Computed values

Ruddlesden-Popper Sr5Ti4O13 supercell (2 f.u.) in which Sn replaces 1 of the Ti atoms, stress-free, space group C2, the ideal Ruddlesden-Popper cell's axes a ≤ b by DFT (LDA) (remark: not checked against measurements; functionals disagree on whether it's polar; its symmetry isn't settled; includes local shifts around the defects) → average polar displacement of Ti along a 0.000 Å, avg. Ti polar shift ∥ b 0.000 Å, c component of the average Ti polar displacement 0.000 Å, ionic polarisation using formal charges 0.5 μC/cm2
8-formula-unit perovskite CaTiO3 cell containing 2 In in place of Ti and 1 vacant O site, lowest arrangement found, stress-free, space group P1, pseudocubic axes a ≤ b ≤ c by DFT-PBEsol (remark: not checked against measurements; includes local shifts around the defects) → average polar displacement of Ti along a 0.040 Å, avg. Ti polar shift ∥ b 0.055 Å, c component of the average Ti polar displacement 0.006 Å
TiO2 in the rutile structure with Ti partially replaced by V and Li (3 and 1, respectively, in 16 formula units), lowest arrangement found, stress-free, space group P1, the ideal rutile cell's axes a ≤ b by r2SCAN+rVV10 (remark: not checked against measurements; functionals disagree on whether it's polar; undoped rutile TiO2 comes out much too soft; includes local shifts around the defects) → average polar displacement of Ti along a 0.001 Å, avg. Ti polar shift ∥ b 0.005 Å, c component of the average Ti polar displacement 0.036 Å
perovskite BaTiO3 with 1 Ti replaced by Zn and 2 Ba by La in a supercell of 8 formula units, lowest arrangement found, stress-free, space group Cm, pseudocubic axes a ≤ b ≤ c by r2SCAN+rVV10 (remark: not checked against measurements; includes local shifts around the defects) → average polar displacement of Ti along a 0.029 Å, avg. Ti polar shift ∥ b 0.096 Å, c component of the average Ti polar displacement 0.096 Å